Simulation summary

[B3LYP] FrCsPb2F6 (Fm-3m), -0.8% biaxial strain in the (111) plane: lowest zone-centre optic mode frequency (negative when imaginary) = -56.89 cm⁻¹
[PET-OMat-S (machine-learned potential)] Sc4TiNbIn6 (I4/mmm): lowest zone-centre optic mode frequency (negative when imaginary) = 66.66 cm⁻¹
[PBEsol] Ba₂TiNbO₆ (Fm3̄m): lowest zone-centre optic mode frequency (negative when imaginary) = 122.6 cm⁻¹, dimensionless electron–phonon coupling λel-ph = 0.181, electron MFP at 300 K = 13.92 nm
[r²SCAN] MoN2 (P-6m2), -2% biaxial strain in the (0001) plane: lowest zone-centre optic mode frequency (negative when imaginary) = 590.1 cm⁻¹, lattice thermal conductivity at 300 K, averaged over x, y and z = 185.7 W/mK, κph(300 K) perpendicular to the c axis = 169.2 W/mK, c-axis lattice thermal conductivity at 300 K = 218.5 W/mK, isotropic average of the lattice thermal conductivity tensor at 300 K in the absence of isotopic disorder = 261.7 W/mK
[r²SCAN] L12 MnNi₃, -1.6% (001) biaxial strain: lowest zone-centre optic mode frequency (negative when imaginary) = 214.5 cm⁻¹
[HSE06] ordered Sc₂In₀.₅Al₀.₅ (P6̄m2): lowest zone-centre optic mode frequency (negative when imaginary) = 82.44 cm⁻¹
[rev-vdW-DF2] Ba₂Cu (I4/mmm), using the Ba₂Ag cell parameters: lowest zone-centre optic mode frequency (negative when imaginary) = 43.70 cm⁻¹
[HSE06] Ti2NbV2Fe (C2/m), -4.5% biaxial strain in the (100) plane, other dimensions held: lowest zone-centre optic mode frequency (negative when imaginary) = 139.7 cm⁻¹